DFT results

[r²SCAN] SrAlGeF in P4/nmm: spectral reflectance R(λ) at 450 nm = 44 %, spectral reflectance R(λ) at 550 nm = 35 %, spectral reflectance R(λ) at 633 nm = 32 %, spectral reflectance R(λ) at 650 nm = 32 %
[r²SCAN] Mg3Pt2Sn2 in P63/mmc: spectral reflectance R(λ) at 450 nm = 58 %, spectral reflectance R(λ) at 550 nm = 62 %, spectral reflectance R(λ) at 633 nm = 58 %, spectral reflectance R(λ) at 650 nm = 60 %
[r²SCAN] YCo2 in P6/mmm: spectral reflectance R(λ) at 450 nm = 59 %, spectral reflectance R(λ) at 550 nm = 59 %, spectral reflectance R(λ) at 633 nm = 56 %, spectral reflectance R(λ) at 650 nm = 54 %
[r2SCAN+rVV10] Ta2IrS6 in C2/m: spectral reflectance R(λ) at 450 nm = 31 %, spectral reflectance R(λ) at 550 nm = 33 %, spectral reflectance R(λ) at 633 nm = 31 %, spectral reflectance R(λ) at 650 nm = 31 %
[r²SCAN] CaTaVIr2 in I-4m2: spectral reflectance R(λ) at 450 nm = 42 %, spectral reflectance R(λ) at 550 nm = 45 %, spectral reflectance R(λ) at 633 nm = 45 %, spectral reflectance R(λ) at 650 nm = 45 %
[r²SCAN] Ti3RhIr2 in Cmmm: spectral reflectance R(λ) at 450 nm = 53 %, spectral reflectance R(λ) at 550 nm = 54 %, spectral reflectance R(λ) at 633 nm = 54 %, spectral reflectance R(λ) at 650 nm = 54 %
[r²SCAN] Ba3Pt2Au4 in C2/m: spectral reflectance R(λ) at 450 nm = 42 %, spectral reflectance R(λ) at 550 nm = 37 %, spectral reflectance R(λ) at 633 nm = 37 %, spectral reflectance R(λ) at 650 nm = 37 %
[r²SCAN] HfZr3Sb2 in P-4m2: spectral reflectance R(λ) at 450 nm = 51 %, spectral reflectance R(λ) at 550 nm = 51 %, spectral reflectance R(λ) at 633 nm = 52 %, spectral reflectance R(λ) at 650 nm = 52 %
[r²SCAN] Y3Au4Ge2 in C2/m: spectral reflectance R(λ) at 450 nm = 44 %, spectral reflectance R(λ) at 550 nm = 55 %, spectral reflectance R(λ) at 633 nm = 58 %, spectral reflectance R(λ) at 650 nm = 58 %
[r²SCAN] ScHf2P2 in P4/mbm: spectral reflectance R(λ) at 450 nm = 45 %, spectral reflectance R(λ) at 550 nm = 48 %, spectral reflectance R(λ) at 633 nm = 49 %, spectral reflectance R(λ) at 650 nm = 49 %
[r²SCAN] Ca2IrGa3 in R-3m: spectral reflectance R(λ) at 450 nm = 45 %, spectral reflectance R(λ) at 550 nm = 58 %, spectral reflectance R(λ) at 633 nm = 62 %, spectral reflectance R(λ) at 650 nm = 63 %
[r²SCAN] Pd4Zn3Si in I4/mmm: spectral reflectance R(λ) at 450 nm = 34 %, spectral reflectance R(λ) at 550 nm = 52 %, spectral reflectance R(λ) at 633 nm = 70 %, spectral reflectance R(λ) at 650 nm = 73 %
[r²SCAN] TaW3 in Cmmm: spectral reflectance R(λ) at 450 nm = 53 %, spectral reflectance R(λ) at 550 nm = 55 %, spectral reflectance R(λ) at 633 nm = 59 %, spectral reflectance R(λ) at 650 nm = 60 %
[r²SCAN] Ag2GaAl3 in P21/m: spectral reflectance R(λ) at 450 nm = 72 %, spectral reflectance R(λ) at 550 nm = 73 %, spectral reflectance R(λ) at 633 nm = 71 %, spectral reflectance R(λ) at 650 nm = 71 %
[r²SCAN] CoPd2Al8 in C2/m: spectral reflectance R(λ) at 450 nm = 54 %, spectral reflectance R(λ) at 550 nm = 52 %, spectral reflectance R(λ) at 633 nm = 55 %, spectral reflectance R(λ) at 650 nm = 56 %
[r2SCAN+rVV10] antimony in I41/amd: spectral reflectance R(λ) at 450 nm = 83 %, spectral reflectance R(λ) at 550 nm = 87 %, spectral reflectance R(λ) at 633 nm = 89 %, spectral reflectance R(λ) at 650 nm = 89 %
[r²SCAN] Ni2Zn3 in R-3m: spectral reflectance R(λ) at 450 nm = 40 %, spectral reflectance R(λ) at 550 nm = 51 %, spectral reflectance R(λ) at 633 nm = 57 %, spectral reflectance R(λ) at 650 nm = 58 %
[r²SCAN] Ti4InSbN2 in P-6m2: spectral reflectance R(λ) at 450 nm = 51 %, spectral reflectance R(λ) at 550 nm = 52 %, spectral reflectance R(λ) at 633 nm = 55 %, spectral reflectance R(λ) at 650 nm = 56 %
[r²SCAN] LaRu3Ga2 in P6/mmm: spectral reflectance R(λ) at 450 nm = 51 %, spectral reflectance R(λ) at 550 nm = 55 %, spectral reflectance R(λ) at 633 nm = 61 %, spectral reflectance R(λ) at 650 nm = 62 %
[r²SCAN] Zn3GaAl3 in P63/m: spectral reflectance R(λ) at 450 nm = 94 %, spectral reflectance R(λ) at 550 nm = 94 %, spectral reflectance R(λ) at 633 nm = 94 %, spectral reflectance R(λ) at 650 nm = 94 %
[r²SCAN] Zr4AuInC2 in P-6m2: spectral reflectance R(λ) at 450 nm = 44 %, spectral reflectance R(λ) at 550 nm = 44 %, spectral reflectance R(λ) at 633 nm = 47 %, spectral reflectance R(λ) at 650 nm = 47 %
[r²SCAN] Fe2NbIn in P4/mmm: spectral reflectance R(λ) at 450 nm = 54 %, spectral reflectance R(λ) at 550 nm = 57 %, spectral reflectance R(λ) at 633 nm = 60 %, spectral reflectance R(λ) at 650 nm = 60 %
[r2SCAN+rVV10] BaIrSb in P213: spectral reflectance R(λ) at 450 nm = 49 %, spectral reflectance R(λ) at 550 nm = 54 %, spectral reflectance R(λ) at 633 nm = 44 %, spectral reflectance R(λ) at 650 nm = 43 %
[r²SCAN] TlMo3Se3 in P63/m: spectral reflectance R(λ) at 450 nm = 44 %, spectral reflectance R(λ) at 550 nm = 45 %, spectral reflectance R(λ) at 633 nm = 39 %, spectral reflectance R(λ) at 650 nm = 39 %